First-principles data

La-Au-Al compound LaAuAl3 in I4mm, No. 107, structure optimized with r2SCAN
functional: HSE06 + Boltzmann transport with a constant mean free path
remark: the same calculation in r2SCAN missed its lab check
single-band carrier concentration at 295 K from the absolute value of the mean R_H: 1.62 ×10²² cm⁻³
carrier Hall mobility normalised to a mean free path of 1 nm at 295 K: 1.69 cm² V⁻¹ s⁻¹

Ga substituting for Zr at the 180° domain wall on (010) in ferroelectric orthorhombic (Pca2_1) ZrO2, tetragonal order reversed and polar layers in registry across the DW (local Pbca structure), defect charge -1, site (0, 0, 0) of the nonpolar reference cell, 1 defect/54 Å² of DW, DW propagation by O displacement across the cation plane
functional: PBEsol on r²SCAN+rVV10 geometries
remark: not checked against measurements; uncorrected for its images' field, which can attract the wall
ΔE‡ of the domain-wall step through the defect, easier direction: 0.599 eV
activation energy of the single wall step that crosses the defect, taken in the harder direction: 0.751 eV
overall migration barrier of the domain wall past the defect in the easier direction: 0.812 eV
E_a for domain-wall motion past the defect (overall, hard direction): 0.814 eV

gas-phase reaction Hf(MeCp)(OiPr)3 → Hf(MeCp)H(OiPr)2 + Me2CO
functional: PBE0-D3(BJ)
remark: not checked against measurements; the saddle lies below the separated products
single-step enthalpy barrier at 298 K: 195.6 kJ mol⁻¹
single-step entropy of the transition state relative to the reactants at 298 K and 1 bar: -19 J/(mol K)

gas-phase reaction BMe2(NSi2H6) → BMe2 + NSi2H6, NSi2H6: disilylamido
functional: ωB97M(2)//PBE0-D3(BJ)
remark: not checked against measurements
bond strength as the dissociation enthalpy at T = 298 K: 572.8 kJ mol⁻¹

dissociative ionization of gas-phase RuF(CO) by electron impact to give Ru(CO)⁺ + F + 2e⁻
functional: PBE0-D3(BJ)//ωB97X-D3(BJ)
remark: not checked against measurements
thermochemical threshold at 0 K: 11.85 eV

gas-phase dissociative ionization e⁻ + YH(NHMe)2 → Y(NHMe)2 + H⁺ + 2 e⁻
functional: CCSD(T)//ωB97X-D3(BJ)
remark: not checked against measurements
thermochemical threshold at 0 K: 16.61 eV

dissociation of adsorbed SiI3OH into SiI2OH* and I* on Si-terminated Mo3Si(110)
functional: harmonic transition-state theory on optB88-vdW//rev-vdW-DF2
remark: the same calculation in rev-vdW-DF2 missed its lab check on barriers; the barrier may be too low, as DFT didn't follow the whole path
log10 k_fwd (s⁻¹) at 200 °C: 8.8
log10 k_fwd (s⁻¹) at 300 °C: 9.5
log10 k_fwd (s⁻¹) at 400 °C: 10.0
log10 of the site-normalized backward rate constant in s⁻¹ at unit coverages, 300 °C: 4.2
log10 γ at 300 °C, γ = reaction probability per gas-surface collision: 0.0

amorphous mixed oxide of indium, gallium and zinc in the atomic proportions 2:1:1, O atom (neighbours Ga at 1.81 Å (which has 4 O), Zn at 1.93 Å (4 O), In at 2.12 Å (6 O)), quench 4, defect-free, rearranged to lower energy, 1 eV broadening, energies calibrated to expt. ZnO peak
functional: LAK with a full core hole on r²SCAN geometries
remark: not checked against measurements; a learned potential made the glass
X-ray absorption cross-section σ at O K-edge peak 1 of 3: 1.03 Mb
absolute height of the 2nd of 3 peaks in the oxygen K-edge absorption spectrum: 0.63 Mb
maximum cross-section of the 3rd of 3 peaks in the O K-edge absorption spectrum: 0.39 Mb

(100)-oriented β-ZrF4 surface, reaction Zr* + 4 F* + 2 Ga(NMe2)3(g) → Zr vacancy + ZrF2(NMe2)2(g) + 2 GaF(NMe2)2(g) at a top Zr atom (originally bonded to 6 F), lateral cell area of 1.54 nm²
functional: ωB97M-V//r²SCAN+rVV10
remark: r2SCAN+rVV10 missed its lab check on which materials etch
overall reaction energy per removed atom: 4.44 eV

α-cristobalite SiO2(101) with 4.9 single silanols per nm², band of the Si-O stretch of OH bonded to Si (mixed with the bend of OH bonded to Si; motion of the slab's own bonds; one mode per cell) at the reacting site before the step Hf-O-H* + SiH3(NiPr2) → Hf-O-SiH3* + HNiPr2 (earlier: HfCl4 binds at O-H and loses Cl as HCl, then H2O replaces the grafted group's Cl with OH, releasing HCl (three times)), 1.6 nm² cell
functional: rev-vdW-DF2
remark: not checked against measurements
infrared intensity per cell for polarization perpendicular to the surface: 55 km/mol

gas-phase reaction ZnH(NiPr2) → Zn + HNiPr2
functional: ωB97M-V//PBE0-D3(BJ)
remark: not checked against measurements
heat of reaction at 298 K (ΔH, negative if exothermic): 1.9 kJ mol⁻¹
Gibbs energy change on reaction at 298 K and 1 bar: -33 kJ mol⁻¹
Gibbs energy change on reaction at 500 K and 1 bar: -58 kJ mol⁻¹
Gibbs energy change on reaction at 700 K and 1 bar: -82 kJ mol⁻¹

gaseous Si(CH2Ph)Cl3, name: (benzyl)trichlorosilane
functional: ωB97M-V without VV10//ωB97X-D3(BJ)
dipole moment μ: 1.81 D

Cl at the Σ9 (221)[1-10] symmetric tilt grain boundary in bcc Mo, substituting for Mo, 3.36 solute atoms per nm²
functional: r2SCAN meta-GGA
minimum Cl–Mo separation: 2.41 Å
Cl solute Bader net charge: -0.92 e
change in grain boundary normal expansion with respect to the clean boundary: 0.01 Å

the gas-phase dissociative ionization e⁻ + P(OH)3 → P(OH)2⁺ + OH + 2 e⁻
functional: r²SCAN-D4//ωB97X-D3(BJ)
remark: not checked against measurements
thermochemical threshold at 0 K: 11.57 eV

Al adatom on the CsCl-type RhAl(211) surface with mixed Al/Rh termination, unreconstructed surface
functional: PBEsol + transition-state theory with r²SCAN vibrations
remark: the same calculation in r2SCAN missed its lab check on pure metals' adatoms; this ideal face wouldn't be stable in equilibrium
log10 of the surface-defect hopping diffusivity in cm²/s at 300 °C, transverse to [01-1]: -14.2

α-Si3N4 in P31c, No. 159, Re replacing Si, Wyckoff position 6c, coordinated by 4 N at an average distance of 1.74 Å
functional: DD-RSH-CAM
r_min(Re–N), charge state q = 0: 1.88 Å
Re dopant offset from the lattice site at q = 0: 0.33 Å
r_min(Re–N), charge state q = -1: 1.90 Å
Re dopant offset from the lattice site at q = -1: 0.40 Å
r_min(Re–N), charge state q = -3: 2.03 Å
Re dopant offset from the lattice site at q = -3: 0.49 Å